{"compound": "Fe5Co7", "space_group": "P3m1", "method": "r²SCAN", "remark": "doubtful: the result may owe much to the strain of another method's geometry", "largest local magnetic moment (spin contribution) [Bohr magnetons]": 2.672}
{"compound": "cotunnite-type MnF2", "space_group": "Pnma", "method": "HSE", "remark": "not the ground state", "largest local magnetic moment (spin contribution) [Bohr magnetons]": 4.478, "observed": "MnF2 (rutile, P42/mnm): ordered moment = 5 μB (for Mn)"}
{"compound": "F4Ir", "space_group": "Fdd2, no. 43", "method": "HISS", "largest local magnetic moment (spin contribution) [Bohr magnetons]": 0.600}
{"compound": "wolframite-type MgO4W", "system": "substitutional yttrium on the magnesium site (Y_Mg), on 1 of 4 sublattice sites", "method": "r²SCAN", "remark": "doubtful: differences from other cells or methods may come from unequal k-meshes, smearings or other settings", "largest local magnetic moment (spin contribution) [Bohr magnetons]": 0.291}
{"compound": "CaO6V2", "space_group": "C2/m, no. 12", "system": "substitutional germanium on the oxygen site (Ge_O) (site 3 of 3), on 1 of 18 sublattice sites", "method": "r²SCAN", "remark": "doubtful: differences from other cells or methods may come from unequal k-meshes, smearings or other settings", "largest local magnetic moment (spin contribution) [Bohr magnetons]": 0.773}
{"compound": "fergusonite LuNbO4", "space_group": "C2/c", "system": "Re substituting for Lu, 1 in 4", "method": "HSE", "remark": "doubtful: two programs disagree under PBEsol", "largest local magnetic moment (spin contribution) [Bohr magnetons]": 1.220}
{"compound": "K2Na2SSe", "space_group": "P4mm, no. 99", "system": "substitutional arsenic on the sulfur site (As_S), on 1 of 4 sublattice sites", "method": "r2SCAN+rVV10", "remark": "doubtful: differences from other cells or methods may come from unequal k-meshes, smearings or other settings", "largest local magnetic moment (spin contribution) [Bohr magnetons]": 0.561}
{"compound": "Ge3Ni2O8", "space_group": "C2/m, no. 12", "system": "(110) surface plane, d_slab = 9.8 Å", "method": "HSE03", "largest local magnetic moment (spin contribution) [Bohr magnetons]": 1.741}
{"compound": "Cl6HgMnRb2", "space_group": "Fm-3m, no. 225", "system": "(100) surface plane, d_slab = 7.2 Å", "method": "r²SCAN", "remark": "not the ground state; doubtful: the run may have ended in a false, metastable or unconverged electronic or spin state", "largest local magnetic moment (spin contribution) [Bohr magnetons]": 3.089}
{"compound": "Cu6MnSe8W", "space_group": "P-4m2, no. 115", "method": "GGA-PBEsol", "largest local magnetic moment (spin contribution) [Bohr magnetons]": 2.916}
{"compound": "AlGdO3 perovskite", "space_group": "Pnma, no. 62", "system": "(100) surface plane, d_slab = 5.3 Å", "method": "GGA-PBEsol", "largest local magnetic moment (spin contribution) [Bohr magnetons]": 6.845}
{"compound": "NiSb15Te12", "space_group": "Cm, no. 8", "method": "HSE", "remark": "doubtful", "largest local magnetic moment (spin contribution) [Bohr magnetons]": 0.000}
{"compound": "Eu2O2S", "space_group": "P-3m1, no. 164", "system": "(10-11) surface plane, d_slab = 8.9 Å", "method": "HISS", "largest local magnetic moment (spin contribution) [Bohr magnetons]": 5.950}
{"compound": "CuGa2In2O8Zn", "space_group": "Pm, no. 6", "method": "r²SCAN", "largest local magnetic moment (spin contribution) [Bohr magnetons]": 0.682, "formation energy referenced to the R3m phases of InGaZnO4 and InGaCuO4 [meV per atom]": 7.030}
{"compound": "Cu6O8Zn", "space_group": "Fm-3m, no. 225", "system": "substitutional manganese on the zinc site (Mn_Zn), on 1 of 4 sublattice sites", "method": "HSE", "largest local magnetic moment (spin contribution) [Bohr magnetons]": 3.878}
{"compound": "VNbO4", "space_group": "C2/c", "method": "PBEsol+U", "largest local magnetic moment (spin contribution) [Bohr magnetons]": 1.873}
{"compound": "Br6MnNa2Pb", "space_group": "R3, no. 146", "method": "r2SCAN+rVV10", "largest local magnetic moment (spin contribution) [Bohr magnetons]": 4.611}
{"compound": "F6HfTi", "space_group": "Fm-3m, no. 225", "method": "HSE", "largest local magnetic moment (spin contribution) [Bohr magnetons]": 1.645}
{"compound": "Cs2Rb2RhO4", "space_group": "Cm", "method": "SCAN", "largest local magnetic moment (spin contribution) [Bohr magnetons]": 1.621, "median energy of optical transitions [eV]": 6.064}
{"compound": "TiVO4", "space_group": "Imm2", "system": "(010) surface, 5.6 Å film", "method": "HSE", "largest local magnetic moment (spin contribution) [Bohr magnetons]": 0.847}
{"compound": "Mn2O6Pb", "space_group": "P-31m, no. 162", "method": "HSE12s", "remark": "not the ground state", "largest local magnetic moment (spin contribution) [Bohr magnetons]": 2.794}
{"compound": "CrSeI", "space_group": "Pmmn", "system": "sheet, 1 layer", "method": "r²SCAN", "largest local magnetic moment (spin contribution) [Bohr magnetons]": 3.152}
{"compound": "BaSrCo4O6", "space_group": "C2/m", "method": "r2SCAN+rVV10", "largest local magnetic moment (spin contribution) [Bohr magnetons]": 0.919}
{"compound": "FeMnSnTa", "space_group": "F-43m, no. 216", "system": "(110) surface plane, d_slab = 12.9 Å", "method": "LDA", "largest local magnetic moment (spin contribution) [Bohr magnetons]": 2.727}